First-principles data

tetragonal La₂ZnO₂ in I4/mmm, no. 139 / HSE12s / density of electronic states g(E) within roughly 0.4 eV on either side of the Fermi level: 0.447 states/eV per atom
tetragonal HfTiCu(1 1 0) surface in P4/nmm, no. 129, 8.6 Å thick layer / DFT-LDA / theoretical band gap: 0.00 eV
rhombohedral FePt₃Ni₃ in R3m, no. 160 / DFT (PBEsol) / average volume per atom: 12.9 Å^3/atom
orthorhombic TaIr₅ in Cmmm, no. 65 / HSE06 hybrid DFT (remark: doubtful: it includes the strain energy of another functional's geometry) / enthalpy of formation: -0.53 eV/atom
monoclinic La₂Mn₂CGe₂ in C2/m, no. 12 / HISS / density of electronic states g(E) within roughly 0.2 eV on either side of the Fermi level: 0.316 states/eV per atom
tetragonal La₂AgCu₃Al₄ in P4̄m2, no. 115, point defect Cu_Al⁰ (site 3 of 3), 30-atom supercell / HSE06 hybrid DFT / density of electronic states g(E) within roughly 0.4 eV on either side of the Fermi level: 0.506 states/eV per atom
hexagonal Rh₂Co₃ in P6̄m2, no. 187, point defect Ru_Rh (next to 6 Co and 6 Rh), 25% Ru-doped / r2SCAN meta-GGA / density of electronic states g(E) within roughly 0.4 eV on either side of the Fermi level: 1.075 states/eV per atom / DOS spin polarization near EF: -26.47 % / M_tot per cell: 11.57 μ_B / largest single-site spin moment (m_max): 2.057 μ_B
YbTl3, (111) film, about 8 Å thick / HSE06 hybrid DFT (remark: doubtful) / density of electronic states g(E) within roughly 0.2 eV on either side of the Fermi level: 0.494 states/eV per atom
tetragonal LaCoGeN(1 0 0) surface in P4/nmm, no. 129, 3.8 Å thick layer / DFT (PBEsol) / density of electronic states g(E) within roughly 0.2 eV on either side of the Fermi level: 0.605 states/eV per atom / DOS spin polarization near EF: -40.89 % / largest single-site spin moment (m_max): 0.892 μ_B
monoclinic Cs₂KInF₄ in Cm, no. 8 / r2SCAN meta-GGA / aggregate shear-wave velocity VS: 1.219 km s⁻¹ / Debye temperature ΘD from the average sound velocity: 139.9 K
HfTi2GeO8 in Pmm2, F substituting for O (site 6 of 8), 1 in 32 / r2SCAN meta-GGA (remark: doubtful) / substitutional energy: -0.35 eV
YNiAl5 in P4/mmm / DFT (PBEsol) / bulk modulus: 97 GPa